DFT results

transition-state theory on rev-vdW-DF2//r2SCAN+rVV10 gives the reaction N-SiH3* + NH3 + NH3 → N-SiH2(NH2)* + H2 + NH3 (co-reactant's ligand exchange; following N-H* + SiH3(NiPr2) → N-SiH3* + HNiPr2; the grafted Si is bonded to one NH of the surface) on β-Si3N4(0001) with mixed NH2 (6.0 per nm²) and NH (6.0 per nm²) termination (1.50 nm² surface cell) (remark: r2SCAN+rVV10 missed its lab check on barriers) a log10 of the rate constant in s⁻¹ from the adsorbed state at 100 °C of -5.3, a log10 of the rate constant in s⁻¹ from the adsorbed state at 200 °C of -2.4, a log10 of the rate constant in s⁻¹ from the adsorbed state at 300 °C of -0.4 and a log10 of the rate constant in s⁻¹ from the adsorbed state at 400 °C of 0.9. rev-vdW-DF2//r2SCAN+rVV10 gives the reaction [C6H6N]* + MoCl5 → Cl* + [C6H6N]MoCl4 at a full inhibitor layer of aniline (bound by aniline + OH* → C6H6N* + H2O; 2.7 per nm²) on amorphous MoO3 surface bearing 4.1 OH groups per square nanometer, a model of the native oxide on Mo metal (1.46 nm² supercell) (remark: not checked against measurements; from a constrained structure, not a true saddle; one patch of a glass that a learned potential made) an energy of the transition state with respect to the separated reactants of 0.35 eV and an E_TS − E_IS, with the adsorbed state as initial state (IS) of 1.38 eV. scalar-relativistic r2SCAN gives a free pair of neutral fluorine and krypton atoms (lab energies for Kr on stationary F, classical scattering off the repulsive wall of the lowest electronic state found) (remark: not checked against measurements) a stopping cross section due to elastic nuclear collisions at 541 eV of 442 eV Å², a stopping cross section due to elastic nuclear collisions at 1623 eV of 803 eV Å², a stopping cross section due to elastic nuclear collisions at 5411 eV of 1290 eV Å² and a stopping cross section due to elastic nuclear collisions at 16232 eV of 1740 eV Å². ωB97X-D3(BJ) gives the gas-phase oxidative addition IrCp(CO) + HI → IrHCpI(CO) a ΔS_rxn at 298 K and 1 bar of -161.8 J/(mol K) and a ΔZPE_rxn of 14.5 kJ/mol. transition-state theory on rev-vdW-DF2//r2SCAN+rVV10 gives the reaction [C2H3O2]* + HfCp2Cl2 → Cl* + [C2H3O2]Hf(C5H5)2Cl (HfCp2Cl2 = dichlorobis(cyclopentadienyl)hafnium) at a full inhibitor layer of acetic acid (bound by AcOH + OH* → C2H3O2* + H2O; 3.4 per nm²), less one molecule per cell, on amorphous SiO2 with 4.1 OH per nm² (1.45 nm² cell, gas at 10 Pa) (remark: not checked against measurements; one patch of a glass that a learned potential made; the slab has a lower form; with estimated vibrations) a log10 of the site-normalized net reaction rate in s⁻¹ at 150 °C, with competing channels neglected of -20.0, a log10 of the site-normalized net reaction rate in s⁻¹ at 250 °C, with competing channels neglected of -16.7 and a log10 of the site-normalized net reaction rate in s⁻¹ at 350 °C, with competing channels neglected of -14.4. r2SCAN-D4/SMD//B3LYP-D4 gives the aqueous-phase process H3PO4 + Si(OH)3(NHSiF3) → SiF3(NH2) + Si(OH)3(OP(O)(OH)2) (un-ionized molecules at 1 M in pure water, without explicit solvation) (remark: checked against only a few measurements) a Δ_rG(25 °C) of -38.4 kJ/mol. optB88-vdW//r2SCAN+rVV10 gives the reaction Ru(chd)(CO)3 → Ru(chd)(CO)2* + CO* (Ru(chd)(CO)3 = tricarbonyl(1,3-cyclohexadiene)ruthenium) at a full inhibitor layer of acetic acid (bound by AcOH → C2H3O2* + ½ H2; 7.6 per nm²) on clean ruthenium (0001) surface (1.57 nm² supercell) (remark: not checked against measurements; a surface atom is drawn up, over an unknown barrier; the inhibitors move aside, over an unknown barrier; the top may be a constrained point on the way into the layer) an energy of the transition state with respect to the separated reactants of 3.28 eV and an inhibitor-induced shift in transition-state energy (inhibited minus uninhibited surface, each at its best site) of 6.51 eV. LAK on r2SCAN geometries predicts that an O atom (bonded to 3 Ga; 3.48 Å from the defect) at interstitial H (charge -1; as a hydroxyl; nearest metals Ga at 2.3 Å, Ga at 2.4 Å, In at 2.6 Å, Ga at 2.8 Å and Ga at 3.0 Å) in indium gallium oxide (amorphous, 1 In per 5 Ga) (remark: such values missed their lab check; a learned potential made the glass; metals trap two of the electrons, and in HSE06 such forms are almost never as stable as charge +1) has a nuclear quadrupole coupling constant C_Q of ¹⁷O of 5.91 MHz. transition-state theory with Eckart tunneling on PW6B95-D3(BJ)//ωB97X-D3(BJ) predicts that the gas-phase reaction Si(OCH3)3(CH2CH2CH3) + Si(OH)2(OSiH3)2 → Si(OCH3)2(CH2CH2CH3)(OSi(OH)(OSiH3)2) + CH3OH (second reactant: a molecular model of a geminal silanol; surface modeled: silica) (remark: not checked against measurements) has a base-10 logarithm of the limiting high-pressure rate constant k_∞ in cm³ molecule⁻¹ s⁻¹ at 100 °C of -26.3, a base-10 logarithm of the limiting high-pressure rate constant k_∞ in cm³ molecule⁻¹ s⁻¹ at 200 °C of -24.6, a base-10 logarithm of the limiting high-pressure rate constant k_∞ in cm³ molecule⁻¹ s⁻¹ at 300 °C of -23.5 and a base-10 logarithm of the limiting high-pressure rate constant k_∞ in cm³ molecule⁻¹ s⁻¹ at 400 °C of -22.6. LAK on r2SCAN geometries predicts that an O atom (bonded to 1 In, 2 Ga and 1 Zn; 3.93 Å from the defect) at interstitial H (charge +1; as a hydroxyl; nearest metals Ga at 2.3 Å, In at 2.5 Å, In at 2.8 Å, In at 3.1 Å and Zn at 3.2 Å) in amorphous InGaZnO4 cooled from the melt at 3 K/ps (remark: such values missed their lab check; a learned potential made the glass) has a nuclear quadrupole coupling constant C_Q of ¹⁷O of 4.68 MHz. scalar-relativistic r2SCAN predicts that a free pair of neutral gallium and germanium atoms (Φ = V/V_C, with V_C the bare-nucleus Coulomb repulsion, lowest electronic state found) (remark: not checked against measurements) has a Coulomb screening factor for atoms 1.2 Å apart of 0.00330, a Coulomb screening factor for atoms 1.3 Å apart of 0.00225, a Coulomb screening factor for atoms 1.4 Å apart of 0.00150, a Coulomb screening factor for atoms 1.5 Å apart of 0.000970, a Coulomb screening factor for atoms 1.6 Å apart of 0.000583 and a Coulomb screening factor for atoms 1.8 Å apart of 0.000102. transition-state theory with Eckart tunneling on ωB97M-V//ωB97X-D3(BJ) gives the gas-phase protolysis Ir(EtCp)(cod) + CH3OH → Ir(CH3O)(cod) + EtCpH (EtCpH: 1-ethylcyclopentadiene, cod: 1,5-cyclooctadiene) (remark: this method missed its lab check on rates; in ωB97M-V at 300 °C it's limited by the products' separation, so only an upper bound; part of the path wasn't followed, so the barrier may be higher) a log10 per-collision reaction probability (HPL, 100 °C) of -26.1, a log10 per-collision reaction probability (HPL, 200 °C) of -20.2, a log10 per-collision reaction probability (HPL, 300 °C) of -16.7 and a log10 per-collision reaction probability (HPL, 400 °C) of -14.8. BEEF-vdW on rev-vdW-DF2 geometries predicts that an ordered monolayer of the phosphonic acid C11H23O3P (R-PO(OH)2 → RPO3H* + ½ H2, R = undec-10-enyl) on bare Cu(111) substrate (remark: not checked against measurements; a small difference, which magnifies errors) has a ΔE per added molecule (3.64 → 4.55 molecules/nm², ΔE < 0 favorable) of -1.5 eV and a ΔE per added molecule (4.55 → 5.21 molecules/nm², ΔE < 0 favorable) of -0.4 eV. RPBE//r2SCAN+rVV10 gives the reaction O-H* + GaEt3 → O-GaEt2* + C2H6 (first ligand exchange) on hydroxylated bixbyite In2O3(111) (3.4 bridging OH nm⁻²) (1.78 nm² surface cell) (remark: not checked against measurements) an E_ads of the unreacted molecule (negative = bound) of 0.17 eV, a ΔE_rxn from the separated reactants to the separated products of -1.05 eV, a reaction energy ΔE, separated reactants → separated products, at the most favorable site found of -1.19 eV, a product-complex energy relative to the separated reactants (products adsorbed, not yet desorbed) of -0.88 eV and a desorption energy of the volatile product of -0.16 eV. optB88-vdW//r2SCAN+rVV10 predicts that the reaction HfCl4 → HfCl3* + Cl* at a full inhibitor layer of (dimethylamino)trimethylsilane (bound by SiMe3(NMe2) + H* → SiC3H9* + C2H7N; 2.8 per nm²), less one molecule per cell, on Cu2O(100) with 5.6 bridging OH/nm² (model of native copper oxide) (1.43 nm² supercell) (remark: not checked against measurements; from a constrained structure, not a true saddle) has an energy of the transition state with respect to the separated reactants of -1.17 eV, an E_TS − E_IS, with the adsorbed state as initial state (IS) of 0.42 eV and an inhibitor-induced shift in transition-state energy (inhibited minus uninhibited surface, each at its best site) of -0.18 eV. transition-state theory on rev-vdW-DF2//r2SCAN+rVV10 (no better than guessing on published processes) predicts that the initial uptake of RuO4 after the inhibitor N,N-dimethylaniline (100 Pa; a layer with a one-molecule gap in each cell wherever it stays) on pristine TiN(100) compared to amorphous Si3N4 bearing NH2 (4.3 nm⁻²) and NH (4.3 nm⁻²) (precursor partial pressure 10 Pa) (remark: this method missed its lab check on sticking probabilities; first steps on ideal surfaces, not a film's selectivity; one patch of a glass that a learned potential made; the slab has a lower form; this approach missed its lab check on selectivity) has a decimal log of the ratio of uptake rates on TiN(100) and on Si3N4 at 150 °C of 9.5 and a decimal log of the ratio of uptake rates on TiN(100) and on Si3N4 at 250 °C of 9.0.